First-principles data

- V5Ir4Pd (space group P4/mmm, #123): PET-MAD-S 1.6 (machine-learned potential) elastic constant C44 113.4 GPa, Poisson's ratio (Hill average) 0.327, longitudinal speed of sound in a polycrystal 5.088 km/s, transverse speed of sound in a polycrystal 2.581 km/s, elastic Debye temperature 359.1 K
- Pd5AuC2 (space group C2, #5): HSE03 volume 13 Å³/atom
- Ir5Ni3 (space group I-4m2), -2.4% biaxial strain in the (001) plane: HSE06 calculated band gap 0.0 eV
- CO2 (space group Pbcn, #60): r2SCAN (remark: doubtful: it includes the strain energy of another functional's geometry) energy relative to the P42/mnm structure 4.39 meV/atom
- TiCo4Pt (space group F-43m), -1.5% biaxial strain in the (111) plane: PBEsol density of states within about 0.2 eV of the Fermi level 1.498 states/eV per atom, spin polarisation near the Fermi level -68.22 %, largest spin moment on one atom 1.414 μB, magnetocrystalline anisotropy (positive for an easy axis) 0.089 meV/atom, magnetocrystalline anisotropy per volume (positive for an easy axis) 1.217 MJ/m³, orbital moment of the most magnetic element 0.049 μB
- Au4Ni (space group I4/mmm, #139): MACE-MPA-0 (machine-learned potential) lowest optical phonon at the zone centre (negative if imaginary) 46.40 cm⁻¹
- ZnHfO3 (space group R3c, #161): PBEsol elastic constant C44 79.75 GPa, transverse speed of sound in a polycrystal 3.054 km/s, elastic Debye temperature 451.9 K, hole mass (harmonic mean over directions) 2.775 m_e
- Ga4B2N4AsP (space group Cm): PBEsol calculated band gap 0.9 eV
- Ga7P5Sb2 (space group R3m, #160), (10-10)-plane biaxial strain: +1.5%: PBEsol volume 23 Å³/atom
- C20H16Br4FeS8Se8 (space group P-1), -0.5% uniaxial strain along [010]: r²SCAN+D3(BJ) net magnetic moment 0.1 μB/atom
- Fe7InAl4 (space group P-3m1, #164): r2SCAN net magnetic moment 1.4 μB/atom
- LuTaS4 (space group P2/c, #13): PBEsol calculated smallest direct gap 1.002 eV